DFT results

Ga<sub>2</sub>AgCu<sub>2</sub>Sc (space group P-3m1) | r2SCAN meta-GGA | imaginary part of the dielectric constant due to interband transitions at 3 eV: 9.9 | imaginary part of the dielectric constant due to interband transitions at 5 eV: 6.2
Ru<sub>5</sub>ZrSc<sub>4</sub> (space group P4/mmm) | r2SCAN meta-GGA | imaginary part of the dielectric constant due to interband transitions at 0.5 eV: 30 | imaginary part of the dielectric constant due to interband transitions at 0.75 eV: 14 | imaginary part of the dielectric constant due to interband transitions at 1 eV: 5.4 | imaginary part of the dielectric constant due to interband transitions at 1.25 eV: 3.4 | imaginary part of the dielectric constant due to interband transitions at 1.5 eV: 7.8 | imaginary part of the dielectric constant due to interband transitions at 2 eV: 13
PtPdHf (space group I4mm) | r2SCAN meta-GGA | imaginary part of the dielectric constant due to interband transitions at 3 eV: 11 | imaginary part of the dielectric constant due to interband transitions at 5 eV: 14
Sn<sub>4</sub>Ir<sub>4</sub>Ca<sub>3</sub> (space group I-43m) | r2SCAN meta-GGA | imaginary part of the dielectric constant due to interband transitions at 0.5 eV: 70 | imaginary part of the dielectric constant due to interband transitions at 0.75 eV: 22 | imaginary part of the dielectric constant due to interband transitions at 1 eV: 10 | imaginary part of the dielectric constant due to interband transitions at 1.25 eV: 26 | imaginary part of the dielectric constant due to interband transitions at 1.5 eV: 13 | imaginary part of the dielectric constant due to interband transitions at 2 eV: 11
La2Rh3PdSn4 (space group P-4m2) | r2SCAN meta-GGA | imaginary part of the dielectric constant due to interband transitions at 3 eV: 8.2 | imaginary part of the dielectric constant due to interband transitions at 5 eV: 7.2
Ag<sub>6</sub>ZrHf (space group Pmm2) | r2SCAN meta-GGA | imaginary part of the dielectric constant due to interband transitions at 3 eV: 9.7 | imaginary part of the dielectric constant due to interband transitions at 5 eV: 8.8
BiIn<sub>2</sub>Pt<sub>9</sub> (space group P4/mmm) | r2SCAN meta-GGA | imaginary part of the dielectric constant due to interband transitions at 3 eV: 21 | imaginary part of the dielectric constant due to interband transitions at 5 eV: 6.9
SnMgCa<sub>2</sub>N (space group P4/mmm) | r2SCAN meta-GGA | imaginary part of the dielectric constant due to interband transitions at 0.5 eV: 13 | imaginary part of the dielectric constant due to interband transitions at 0.75 eV: 11 | imaginary part of the dielectric constant due to interband transitions at 1 eV: 7.0 | imaginary part of the dielectric constant due to interband transitions at 1.25 eV: 3.8 | imaginary part of the dielectric constant due to interband transitions at 1.5 eV: 1.9 | imaginary part of the dielectric constant due to interband transitions at 2 eV: 3.1
Zn<sub>2</sub>Ti<sub>3</sub>Hf (space group P4mm) | r2SCAN meta-GGA | imaginary part of the dielectric constant due to interband transitions at 0.5 eV: 18 | imaginary part of the dielectric constant due to interband transitions at 0.75 eV: 20 | imaginary part of the dielectric constant due to interband transitions at 1 eV: 29 | imaginary part of the dielectric constant due to interband transitions at 1.25 eV: 26 | imaginary part of the dielectric constant due to interband transitions at 1.5 eV: 27 | imaginary part of the dielectric constant due to interband transitions at 2 eV: 28
Al<sub>3</sub>Pd<sub>2</sub>Sr<sub>4</sub> (space group C2/m) | r2SCAN meta-GGA | imaginary part of the dielectric constant due to interband transitions at 0.5 eV: 71 | imaginary part of the dielectric constant due to interband transitions at 0.75 eV: 45 | imaginary part of the dielectric constant due to interband transitions at 1 eV: 29 | imaginary part of the dielectric constant due to interband transitions at 1.25 eV: 20 | imaginary part of the dielectric constant due to interband transitions at 1.5 eV: 18 | imaginary part of the dielectric constant due to interband transitions at 2 eV: 8.8
Sn<sub>2</sub>Mg<sub>2</sub>Ca<sub>2</sub>Ba (space group R-3m) | r2SCAN meta-GGA | imaginary part of the dielectric constant due to interband transitions at 3 eV: 14 | imaginary part of the dielectric constant due to interband transitions at 5 eV: 6.8
La<sub>6</sub>C<sub>2</sub>NCl<sub>3</sub> (space group C2/m) | r2SCAN meta-GGA | imaginary part of the dielectric constant due to interband transitions at 0.5 eV: 17 | imaginary part of the dielectric constant due to interband transitions at 0.75 eV: 19 | imaginary part of the dielectric constant due to interband transitions at 1 eV: 8.7 | imaginary part of the dielectric constant due to interband transitions at 1.25 eV: 8.7 | imaginary part of the dielectric constant due to interband transitions at 1.5 eV: 11 | imaginary part of the dielectric constant due to interband transitions at 2 eV: 3.9
ZrMg<sub>3</sub>Sc<sub>4</sub> (space group P4/mmm) | r2SCAN meta-GGA | imaginary part of the dielectric constant due to interband transitions at 3 eV: 9.9 | imaginary part of the dielectric constant due to interband transitions at 5 eV: 6.0
Rh<sub>2</sub>NiMgB (space group P4/mmm) | r2SCAN meta-GGA | imaginary part of the dielectric constant due to interband transitions at 3 eV: 11 | imaginary part of the dielectric constant due to interband transitions at 5 eV: 5.4
In<sub>4</sub>Zn<sub>3</sub>AgBa<sub>2</sub> (space group P-4m2) | r2SCAN meta-GGA | imaginary part of the dielectric constant due to interband transitions at 3 eV: 11 | imaginary part of the dielectric constant due to interband transitions at 5 eV: 4.5
Sc10RuAl3 (space group P63/mmc) | r2SCAN meta-GGA | imaginary part of the dielectric constant due to interband transitions at 3 eV: 10 | imaginary part of the dielectric constant due to interband transitions at 5 eV: 5.6